Q: What does HSE give for Be₂AlF₇ (P4̄m2)?
A: The calculated least direct gap is 10.48 eV.

Task: estimate the HSEsol result for LiCd2AlS4 (I-42m).
Answer: calculated least direct gap 3.37 eV, density 3.66 g/cm³ and energy above competing phases 3 meV/atom

Task: estimate the r2SCAN+U result for Fe₃O₂F₅ (Cmmm).
Answer: volume 13.2 Å³ per atom

Q: What does r²SCAN give for Y₃BC₃ (P4/mmm)?
A: The calculated band gap is 0.00 eV.

Q: What does r2SCAN+rVV10 give for BaHgSe₂ (Pmc2₁)?
A: The density is 6.63 g/cm³, the energy above competing phases is -15 meV/atom and the cohesive energy is 3.46 eV/atom.

Q: What does r²SCAN give for Ti6PtGe (Pm-3) (remark: the magnetic order is undecided)?
A: The net moment is 0.06 μB per atom.

Task: estimate the r²SCAN result for SrReO3 (Pm-3m).
Answer: energy of formation -2.32 eV per atom

Task: estimate the r²SCAN result for CaYNiSi2 (C2/m).
Answer: volume 19.2 Å³ per atom

Q: What does r²SCAN give for KW₂N₃ (R3m)?
A: The volume is 11.6 Å³ per atom.

Q: What does r2SCAN+U give for RbFeO2 (I-4)?
A: The energy of formation is -1.64 eV per atom.

Q: What does r²SCAN give for Cs₂KOsO₆ (Fmm2) (remark: the magnetic order is undecided)?
A: The net moment is 0.10 μB per atom.

Q: What does r2SCAN+rVV10 give for RbPbSb (Pnma)?
A: The net moment is 0.00 μB per atom.

Task: estimate the r2SCAN+rVV10 result for Ag₂ReCl₆ (silver hexachlororhenate) (I4/m).
Answer: calculated least direct gap 1.14 eV

Task: estimate the r2SCAN+rVV10 result for TlLaZrS₆ (Pmmm).
Answer: energy of formation -1.37 eV per atom

Task: estimate the PBEsol+DMFT at 600 K with U = 6.1 eV result for FeBr₂ (ferrous bromide) (C2/m) (u: 6.1, double counting: following, kelvin: 600).
Answer: magnetic ions' share of the states at the poorer edge of the gap by DMFT, taken as 0 if there is no gap or a wide band sets it 93 %

Q: What does r²SCAN give for La5PbBi2 (Ama2)?
A: The density is 7.82 g/cm³, the energy above competing phases is 11 meV/atom, the cohesive energy is 4.30 eV/atom and the states at Fermi level is 0.61 per eV per atom.

Task: estimate the r²SCAN result for Ti4FeP (I422).
Answer: largest atomic moment 1.74 μB, magnetisation 0.00 T, size of the spin polarisation at Fermi level 0.0 % and lead of parallel spins over the best other order -8 meV per magnetic atom

Q: What does r²SCAN give for Zn₂Mo₃O₈ (R3m)?
A: The energy of formation is -1.95 eV per atom.

Q: What does GGA-PBE give for Mn3Fe (P63/mmc)?
A: The bulk modulus is 249 GPa.

Q: What does r2SCAN+rVV10 give for LiVO₂ (Cm) (no spin)?
A: The energy of formation is -2.56 eV per atom.

Q: What does r²SCAN give for InCr₅S₈ (C2/m)?
A: The largest atomic moment is 2.72 μB, the magnetisation is 0.00 T and the lead of parallel spins over the best other order is -12 meV per magnetic atom.

Task: estimate the r²SCAN result for YAlO3 (R-3c).
Answer: calculated band gap 5.67 eV

Task: estimate the HSE06+D3 result for K2TcCl6 (Fm-3m).
Answer: calculated least direct gap 3.23 eV and density 2.85 g/cm³

Task: estimate the r²SCAN result for NaMnInS3 (P63mc).
Answer: gain of the lowest order found, collinear or not, over the try's own 17.4 meV per magnetic atom, gain of a non-collinear order with the crystal held 17.5 meV per magnetic atom, angle between the nearest spins that lie on no one line 120 °, gain of a non-collinear order over the lowest collinear one 16.1 meV per magnetic atom, gain of a non-coplanar order over the lowest flat or collinear one 0.0 meV per magnetic atom and lead of the lowest order, collinear or not, over parallel spins 151 meV per magnetic atom